Q: What does LC-ωPBE-D3(BJ)/SMD//B3LYP-D4 give for the aqueous cleavage of the Hf-O bond of Hf(OH)3-OZr(OH)3 (a cluster model of doped or mixed HfO2) by OH⁻ (3 further explicit waters, etchant at 1 mol/L, hydrolysis) (remark: this method missed its lab check; includes the metal's uptake of water; the metal may hold too few waters; forms with a further bridge, which can be much lower, were left out)?
A: The reactant-complex free energy at 25 °C, referenced to the free reactants is -101.8 kJ/mol, the Gibbs energy of activation Δ‡G from separated reactants (hafnium–oxygen bond cleavage, T = 25 °C) is -49.3 kJ/mol and the ΔG of the product complex vs. separated reactants (25 °C) is -76.9 kJ/mol.

Q: What does HSE06 on r2SCAN geometries give for Sn replacing B at the coherent twin interface with (111) twin plane in BN [F-43m] (a rotation twin, charge +1) (remark: not checked against measurements)?
A: The dopant segregation energy at the site closest to the fault plane, taken from the side of the polar fault with the lower dopant energy, negative values meaning segregation is favored is -0.183 eV and the dopant segregation energy at the most favorable site near the fault, taken from the side of the polar fault with the lower dopant energy, negative values meaning segregation is favored is -0.282 eV.

Task: estimate the detailed balance with unit sticking on r2SCAN+rVV10//rev-vdW-DF2 result for adsorbed cyclo[CH(SiI<sub>3</sub>)CHCHCHCH] on the Si-terminated tetragonal MoSi<sub>2</sub>(112) surface (remark: the same calculation in rev-vdW-DF2 missed its lab check on binding energies).
Answer: log10 of the desorption rate constant in s⁻¹ at 200 °C -3.3, log10 of the desorption rate constant in s⁻¹ at 300 °C 0.8 and log10 of the desorption rate constant in s⁻¹ at 400 °C 3.6

Task: estimate the ωB97M-V//ωB97X-D3(BJ) result for gaseous C2H3Cl4Si2 (SMILES Cl[Si]1(Cl)[CH][Si](Cl)(Cl)C1) (remark: not checked against measurements).
Answer: adiabatic IP (cation undergoes rearrangement) 8.38 eV

Q: What does r2SCAN give for an In atom (neighbours O at 2.12, 2.16, 2.22, 2.24 and 2.35 Å; nearest metal Zn at 3.05 Å; 1.95 Å from the defect) with the most spin in its sphere at an O vacancy (charge +1; the missing O was bonded to 1 In and 2 Zn; nearest metals In at 2.0 Å, Zn at 2.0 Å, Zn at 2.5 Å, In at 3.4 Å and In at 3.4 Å) in amorphous mixed oxide of indium, gallium and zinc in the atomic proportions 1:3:2 (remark: not checked against measurements; a learned potential made the glass; this method's Ga and In couplings were 30 to 70% too small in two measured radicals; the isotropic part lacks core polarization; this form is never the stable one in HSE06)?
A: The isotropic hyperfine constant A<sub>iso</sub> of ¹¹⁵In is 3169 MHz, the principal value of A(¹¹⁵In) with the smallest magnitude is 3088 MHz, the ¹¹⁵In hyperfine interaction along the principal axis of second-strongest coupling is 3092 MHz and the ¹¹⁵In hyperfine interaction along the principal axis of strongest coupling is 3328 MHz.

Q: What does r2SCAN+rVV10//rev-vdW-DF2 give for cyclo[CH(SiH<sub>3</sub>)CHCHCHCH] adsorbed on RuSi(110) (CsCl structure) with mixed Ru/Si termination (remark: the same calculation in rev-vdW-DF2 missed its lab check on binding energies)?
A: The harmonic free energy of adsorption at 10 Pa and 200 °C is -1.22 eV, the harmonic free energy of adsorption at 10 Pa and 300 °C is -0.90 eV and the harmonic free energy of adsorption at 10 Pa and 400 °C is -0.59 eV.

Q: What does r2SCAN + T-matrix and Boltzmann transport give for a H-on-P substitution in B3 AlP (neutral, H relaxed off the site, like an interstitial beside a vacancy, 1e20 defects/cm³) (remark: this method missed its lab check)?
A: The avg. phonon-defect scattering rate (ΔIFC only, f = 1 THz) is 0.68 ns⁻¹, the avg. phonon-defect scattering rate (ΔIFC only, f = 1.5 THz) is 6.2 ns⁻¹, the avg. phonon-defect scattering rate (ΔIFC only, f = 2 THz) is 78 ns⁻¹, the avg. phonon-defect scattering rate (ΔIFC only, f = 3 THz) is 160 ns⁻¹, the avg. phonon-defect scattering rate (ΔIFC only, f = 4 THz) is 100 ns⁻¹ and the avg. phonon-defect scattering rate (ΔIFC only, f = 6 THz) is 100 ns⁻¹.

Task: estimate the r2SCAN molecular dynamics result for one impact of a neutral 6.8 eV Xe atom on bare Pt(111) (incident at 30° from the normal, on a line that passes 0.92 Å from Pt at the top and 1.86 Å from Pt at the top, slab at 0 K, depths below the host's highest atom, negative above it) (remark: one trajectory, not a mean).
Answer: instantaneous projectile kinetic energy (t = 119.8 fs) 1.33 eV, instantaneous projectile kinetic energy (t = 161.8 fs) 2.17 eV, instantaneous projectile kinetic energy (t = 197.8 fs) 2.55 eV, instantaneous projectile kinetic energy (t = 233.8 fs) 2.60 eV, instantaneous projectile kinetic energy (t = 269.8 fs) 2.55 eV and instantaneous projectile kinetic energy (t = 305.8 fs) 2.50 eV

Q: What does HSE06 on r2SCAN+rVV10 geometries give for monoclinic (P21/c) HfO2 with Ce on 9.38% of the cation sites (stress-free, one quasi-random Hf29Ce3O64 cell) (remark: not checked against measurements)?
A: The HOMO energy relative to the polar Pca2_1 phase, anion-aligned is 0.01 eV and the conduction band edge relative to that of the polar Pca21 phase, with levels aligned at the anions is 0.11 eV.

Q: What does r2SCAN give for S diffusion along the Σ5 (210)[001] symmetric tilt grain boundary in fcc Cu (remark: this method missed its lab check)?
A: The E<sub>segr</sub> vs the solute in its ground-state site in bulk Cu (<0 = bound) is -1.15 eV.

Task: estimate the DD-PBE0 result for a substitutional nitrogen impurity (N_O) in an amorphous oxide of In and Zn in the atomic ratio 1:5 (at an O site originally bonded to Zn at 1.94 Å, Zn at 1.96 Å, Zn at 1.96 Å, Zn at 2.03 Å) (remark: a learned potential made the glass; not checked against measurements, and a related check on crystals missed; a single hole may be bound too weakly; one site in one model).
Answer: (0/1+) CTL below the CBM 1.09 eV, (1-/0) CTL below the CBM 1.15 eV, (0/1+) CTL above the VBM 1.81 eV and (1-/0) CTL above the VBM 1.75 eV

Task: estimate the r2SCAN+rVV10 result for wurtzite AlN doped with Sc (50% of all cation sites), with the dopants filling adjacent c-planes in sequence (stress-free, Al24Sc24N48 cell).
Answer: density 3.379 g cm⁻³, ω<sub>eff</sub>,⊥ of the polar phonons (⊥ c) 579 1/cm and effective polar phonon frequency (∥ c) 523 1/cm